Computed values

## A15 Zr3Au
r2SCAN meta-GGA results
electronic density of states near the Fermi level (within about 0.4 eV): 0.944 states/eV per atom

## tetragonal Y3Rh2In (P4/mmm, tetragonal), (1 1 0) surface, thickness t = 9.5 Å
r2SCAN+rVV10 results
remark: doubtful: it includes the strain energy of another functional's geometry
surface energy γ: 1.33 J/m2

## BaSr2Fe2O6 (I4/mmm), (101) surface, 7.6 Å film
DFT-LDA results
remark: not the ground state
magnetic moment per atom: 0.81 μB per atom

## orthorhombic Ba3CaMg (Cmcm, orthorhombic), (0 1 0) surface, thickness t = 12.1 Å
SCAN+rVV10 results
electronic density of states near the Fermi level (within about 0.2 eV): 1.513 states/eV per atom

## monoclinic Zn4HfSnO8 (P2/m, monoclinic), F incorporated on the O sublattice (F_O) (next to 2 Sn and 2 Zn), substituted fraction x = 1/16
HSE06 hybrid DFT results
energy of substitution: 0.91 eV

## trigonal dimagnesium silicate (P-3m1, trigonal), Rh incorporated on the Mg sublattice (Rh_Mg) (site 1 of 2), substituted fraction x = 1/12
PBEsol+SOC results
total spin magnetic moment of the cell: 1.009 Bohr magnetons
largest on-site spin moment: 0.823 Bohr magnetons
highest atom-resolved orbital moment mL in absolute value: 0.011 Bohr magnetons

## trigonal Sc3Ir3Ge2Si (P31m, trigonal), neutral vacancy on the Ge sublattice (V_Ge), 27-atom supercell, elemental reference states
r2SCAN meta-GGA results
E_f: 3.39 eV

## Fe6Co (R-3m), neutral C interstitial, 28-atom cell, Co-rich
r2SCAN meta-GGA results
remark: doubtful: it includes the strain energy of another functional's geometry
E_f: 1.62 eV